Calculated properties

- tantalum aluminum carbide (Ta2AlC) (space group P6_3/mmc), vacancy-assisted Y migration, starting from Y on Al's site and a vacancy of Al, whose lowest pair has Y moved to Ta's site: r2SCAN (remark: not checked against measurements; an upper bound; activation energies built on it missed their lab check) migration barrier (within the (001) plane) 1.27 eV, top of the highest hop in which the guest moves (above the lowest guest-vacancy pair) 1.07 eV
- Al8SbAs7 (space group F-43m), Li-for-Al substitution, an ordered alloy, on the 16e site with 4 As neighbours at a mean 2.48 Å, with the pure elements as reservoirs: rev-vdW-DF2 with HSE06 band edges (remark: not checked against measurements) formation energy with Fermi level in mid gap 1.21 eV, most stable charge with Fermi level in mid gap -2 e
- Zn2SnO4 (P4122) with 6.25% Ti substitution for Zn (1.5×10²¹ cm⁻³), periodic array of neutral dopants, site beside 6 O, at the undoped r2SCAN lattice, site symmetry 2, no spin-orbit coupling: r2SCAN (remark: not checked against measurements) Fermi level above the conduction band edge (undoped host with as many electrons in rigid bands) 1.380 eV, density of states at the Fermi level (undoped host with as many electrons in rigid bands) 2.2e+21 per eV per cm³
- amorphous In-Ga-Zn-O (In:Ga:Zn = 2:1:3), Ga atom (bonded to 5 O; 2.34 Å from the defect) at interstitial H (charge -1; as a hydroxyl; nearest metals Ga at 2.3 Å, In at 2.7 Å, Zn at 2.7 Å, In at 2.9 Å and In at 3.0 Å): HSE06 on r2SCAN geometries (remark: such values missed their lab check; a learned potential made the glass; the structure isn't a minimum in HSE06; it may ionize in a larger cell; metals trap two of the electrons, and in HSE06 such forms are almost never as stable as charge +1) quadrupole coupling C_Q of ⁷¹Ga -15.2 MHz
- Al(dmap)I adsorbed on Al-terminated NiAl(100), dmap: 1-dimethylamino-2-propoxide: r2SCAN+rVV10//rev-vdW-DF2 (remark: the same calculation in rev-vdW-DF2 missed its lab check; some starts fell apart, so it may be short-lived) formation energy (against Al(s), CH4(g), H2O(g), NH3(g), HI(g) and H2(g)) 0.11 eV
- short-circuited capacitor of tetragonal P4mm PbTiO3 (001) between a SrO-terminated SrRuO3(001) bottom electrode and an Al(001) top electrode, 17 cation planes thick, ending in TiO2, cubic perovskite SrRuO3 and fcc Al strained to fit the film, abrupt single-domain model, polarized away from the top interface, reached by spontaneous reversal from the opposite polarity, at the interface that the polarization points away from: r2SCAN+rVV10 (remark: not checked against measurements; an electrode reconstructed; the film reconstructed here) distance from the film's outermost cations to the electrode's first plane 2.28 Å, buckling of the electrode's first plane 0.00 Å, Bader charge of the nearer half of the electrode 7.02 e/nm², mean Bader charge of the film's outermost O -1.43 e, greatest height of the film's O beyond its outermost cations 0.44 Å
- zinc-blende AlAs (space group F-43m), antisite Al on the As sublattice, net spin 0 μB at charge +4 and 1 μB at charge +3: r2SCAN (remark: one charge is never the lowest (negative U); one charge would lose its carrier to a band; such barriers missed their lab check, and real ones can be far lower) Marcus capture barrier (electron capture at charge +4) 1.19 eV, classical capture barrier from the configuration-coordinate curves (hole capture at charge +3) 0.14 eV, Marcus capture barrier (hole capture at charge +3) 0.13 eV
- alpha-quartz GeO2, N-for-O substitution adjacent to a N-for-O substitution, charge +1, C1 symmetry, local vibrational mode: the highest of 5, mainly a stretch of N-N: r2SCAN (remark: its lab check passed, but had no case like this) harmonic wavenumber 1146 cm-1, harmonic wavenumber (¹⁵N in place of ¹⁴N at both of the defect's N) 1108 cm-1
- gaseous RhCl3(CO): ωB97M-V//ωB97X-D3(BJ) ground-state spin multiplicity 1
- zinc-blende SiC, vanadium-for-Si substitution, 3C polytype, charge -1, spin 1, about Td symmetry, nucleus: V with 4 C at 2.02 Å, part of the defect and with the most spin: r2SCAN on HSE06 geometries net spin on the atom (in its Voronoi cell) 1.759 electrons
- TaSi2 (space group P6222), Cr on Ta's site, rich limits set by the pure elements or spontaneous vacancies, ignoring other compounds: PBEsol on r2SCAN geometries (remark: not checked against measurements) solution energy (Ta-rich, Cr from bulk Cr) 1.05 eV, solution energy (Si-rich, Cr from bulk Cr) -0.70 eV
- wurtzite GaN (space group P6_3mc), Ca-for-Ga substitution adjacent to a Mn-for-Ga substitution, charge 0, spin 3/2, about Cs symmetry, nucleus: Ga with 4 N at 1.93 to 1.95 Å, 3.23 Å from the atom with the most spin, mean of 2 alike: PBEsol on HSE06 geometries (remark: the isotropic part lacks core polarization) isotropic ⁶⁹Ga hyperfine coupling a 27.1 MHz, axial ⁶⁹Ga hyperfine coupling b (A∥ = a + 2b) 2.01 MHz
- polar Pca2₁ Hf0.5Zr0.5O2 with cation-site fractions of 3.12% Y and 3.12% P, stress-free, one quasi-random Hf15Zr15YPO64 cell, uniform polarization reversal with oxygen crossing the cation planes, through Pbcm: PBEsol (remark: not checked against measurements) switching barrier 156.7 meV per formula unit, energy of the reversed state relative to the start, with the dopants left in place 4.9 meV per formula unit, spontaneous polarization (half the charge switched along c) 73.7 μC/cm²
- zircon-type ZrSiO4, P-for-Si substitution, charge 0, spin 1/2, about Cs symmetry, nucleus: O with 1 Si at 1.61 Å and 2 Zr at 2.19 to 2.21 Å, 2.21 Å from the atom with the most spin, mean of 2 alike: r2SCAN on HSE06 geometries (remark: this charge is never the stable one; the sign means little, as η is near 1) quadrupole coupling eQVzz/h of ¹⁷O -2.50 MHz
- gas-phase reaction GaH2Me → GaHMe + H: a collision-limit estimate on CCSD(T)//PBE0-D3(BJ) (remark: not checked against measurements) log10 of an upper bound on the high-pressure rate constant in s⁻¹ (200 °C) -20.9, log10 of an upper bound on the high-pressure rate constant in s⁻¹ (300 °C) -14.3, log10 of an upper bound on the high-pressure rate constant in s⁻¹ (400 °C) -9.7
- non-crystalline Y2O3, reaction Y-O + HBr → Y-Br + H-O of one molecule with one Y-O bond, at one 2.2 Å bond picked for a low transition state, with the attacked Y bonded to 6 O, and the leaving O to 4 Y at angles of 92°, 113° and 136° to the bond, in the product: r2SCAN+rVV10 (remark: a learned potential made the glass; other bonds change too; the molecule falls apart with no barrier) distance from the attacked Y to the leaving O 4.63 Å, distance from the attacked Y to the molecule's Br 3.00 Å, distance from the molecule's Br to the transferred H 3.93 Å, distance from the leaving O to the transferred H 0.98 Å
- SiCH3 on the Co/Si-terminated (100) surface of CoSi at an initial N coverage of 6.8 atoms nm⁻², 1.17 nm² cell: r2SCAN+rVV10//rev-vdW-DF2 (remark: the same calculation in rev-vdW-DF2 missed its lab check on clean surfaces; the surface itself rearranges; the layer rearranges into a lower form than its reference; may include a further rebuilding of the surface; the slab's lower magnetic state isn't used) formation energy (against CH4(g), SiH4(g) and H2(g)) -0.54 eV, change in adsorption energy from the clean surface (positive if weaker) -0.12 eV
- step Al(CH3)3* + ZrCl4* → Al(CH3)3Cl* + ZrCl3* on ZrAl3(110) (D0_23 structure, Al-terminated): rev-vdW-DF2 (remark: this method missed its lab check) activation barrier from the separately adsorbed reactants 1.67 eV
- reaction intermediate of IrH3F3 + SiH4 → IrH4F2 + SiH3F (ligand exchange, gas phase), quartet, whose only reacting bonds are the old Ir-F and the new Si-F: ωB97M-V//ωB97X-D3(BJ) (remark: not checked against measurements; a species has a lower, rearranged form; strong spin-orbit coupling is left out; a species is a high-lying quartet, not what would really form) enthalpy at 298 K relative to the separated reactants -77.0 kJ/mol
- α-cristobalite SiO2(101) with 4.9 single silanols per nm², band of the antisymmetric Si-C stretch of CH3 bonded to Si (mixed with the skeletal bend at Si bonded to two C, Cl and O; rock of CH3 bonded to Si; one mode per cell) at the reacting site after the step O-H* + SiMe3Cl → O-SiMe2Cl* + CH4, 1.6 nm² cell: PBEsol (remark: not checked against measurements; the product may have lower forms) infrared intensity (per cell, field normal to the surface) 1.8 km/mol
- clean β-Si3N4(10-10) surface, Cl atom (bonded to Si) of intact adsorbed SiH2Cl2, coverage 0.76 per nm²: HSE06 ΔSCF on r2SCAN+rVV10 geometries (remark: its lab check passed, but had no case like this; at best metastable, as a reacted form is lower) core-level Cl 2p3/2 binding energy (from the vacuum level of the adsorbate-free surface, calibrated to one measured line) 206.32 eV
- ZB GaAs, O-for-As substitution adjacent to a S-for-As substitution, charge +1, spin 1/2, about Cs symmetry, nucleus: As with 4 Ga at 2.43 to 2.46 Å, 6.19 Å from the atom with the most spin: r2SCAN on HSE06 geometries (remark: this charge is never the stable one) quadrupole coupling eQVzz/h of ⁷⁵As 19.8 MHz, net spin on the atom (in its Voronoi cell) 0.013 electrons
- amorphous HfO2 bearing 6.7 fluorine atoms per square nanometer, F atom (bonded to W, and to Hf of the surface; one of 3 alike) of intact adsorbed WF6, coverage 0.84 per nm²: PBEsol ΔSCF on r2SCAN+rVV10 geometries (remark: not checked against measurements; one small patch, and a learned potential made the glass; the surface is metastable, as it has a lower form; a bond of the surface opens) core-level F 1s binding-energy shift (relative to F bonded to W in gaseous WF6) -2.46 eV
- Mo(110)/m-HfO2(010)/Mo(110) (+5.6 O/nm²), Hf atom (bonded to 6 O at 2.05 to 2.26 Å and 1 N at 2.09 Å; bonded to the added N; 3.2 Å into the monoclinic HfO2(010) from the electrode's outer plane) at N on O's site (1.7 Å into the monoclinic HfO2(010) from the electrode's outer plane) in a stack: LAK ΔSCF on r2SCAN geometries (remark: atoms' shifts narrowly missed their lab check; one small model of the interface; the frozen core made Hf's shifts 21% too large in test molecules) core-level Hf 4f binding-energy shift (relative to the same atom without the defect) -0.37 eV
- SiIN(C(CH3)(NCH(CH3)2))(CH(CH3)2)* → iPr-amd* + SiI* on the Co/Si-terminated CoSi2(110) surface, iPr-amd: N,N'-diisopropylacetamidinate: r2SCAN+rVV10//rev-vdW-DF2 (remark: the same calculation in rev-vdW-DF2 missed its lab check; no saddle, as the path falls straight to the products) energy of the proposed path's top above the adsorbed reactant 0.32 eV
- HF-exposed fluorinated α-Al2O3(0001) (starting surface 15.3 bridging F/nm², HF uptake 4.4 per nm²), 1.37 nm² cell: r2SCAN+rVV10 (remark: a rebuilt layer, which a real surface needn't reach) highest occupied level of the slab's upper half (relative to vacuum) -9.01 eV, lowest unoccupied level of the slab's upper half (relative to vacuum) -1.93 eV
- interstitial H near the interface of SiO2 on relaxed Si0.75Ge0.25(001), 8.6 Å into the Si0.75Ge0.25 from interface 1, bonded to 2 Si at charge +1, bonded to 1 Si at charge -1: HSE06 (remark: one site in one model; a metastable level; this method missed its lab check) transition level above valence band of Si0.75Ge0.25 (+1/0) 0.75 eV, transition level below conduction band of Si0.75Ge0.25 (+1/0) 0.25 eV, transition level above valence band of amorphous SiO2 (+1/0) 4.92 eV, transition level below conduction band of amorphous SiO2 (+1/0) 2.55 eV
- the reaction Ti(N(CH3)2)3* → Ti(N(CH3)2)2* + N(CH3)2* on Si/Ti-terminated C54-TiSi2(131) (axes a < b < c): rev-vdW-DF2 (remark: this method missed its lab check) activation barrier from the adsorbed reactant 1.09 eV
- Ge (space group P63/mmc), interstitial Li at the I3 (T2) stacking fault on (0001), charge +1: HSE06 on r2SCAN geometries (VASP) (remark: not checked against measurements) segregation energy (on the lowest site in or beside the fault, negative if bound) 0.024 eV
- non-crystalline Ga-Zn oxide of metal composition Ga:Zn = 1:1, Ga atom (bonded to 4 O; 3.75 Å from the defect) at interstitial H (charge -1; as H on metal; nearest metals Zn at 1.6 Å, Zn at 2.2 Å, Zn at 2.4 Å, Zn at 2.8 Å and Ga at 2.8 Å): r2SCAN (remark: not checked against measurements; a learned potential made the glass; usually not the lowest form at this charge; includes a lasting rearrangement of the glass; without the cell's charged background, about 0.2 eV higher per unit of positive charge; with the core hole its sign may differ) initial-state Ga 1s binding-energy shift (relative to its element's mean in the defect-free film) 0.56 eV, initial-state Ga 1s binding-energy shift (relative to the same atom without the defect) 0.23 eV
- diamond (111) (H-terminated apart from the reacting site), reaction NH3(g) → NH2* + H* (dissociative adsorption) at two neighbouring top atoms (bare C and bare C), 0.88 nm² cell: transition-state theory on RPBE//r2SCAN+rVV10 (remark: r2SCAN+rVV10 missed its lab check on barriers; a spin crossing wasn't calculated; a structure isn't fully relaxed; its electronic state is in doubt) log10 of the rate of crossing the barrier in s⁻¹ (from the gas at 1 Torr, per free site, 700 °C) 0.6, log10 of the rate of crossing the barrier in s⁻¹ (from the gas at 1 Torr, per free site, 900 °C) 1.2, log10 of the rate of crossing the barrier in s⁻¹ (from the gas at 1 Torr, per free site, 1100 °C) 1.7
- chromium solute at the Σ5 (310)[001] coincidence-site-lattice symmetric tilt boundary in bcc molybdenum, most stable site, one solute atom per 0.78 nm²: r2SCAN shortest Cr-Mo distance from the solute 2.48 Å, Bader charge of the Cr solute 0.26 e, Hirshfeld magnetic moment of the Cr solute 1.57 μB, Voronoi volume of the Cr solute 15.8 Å³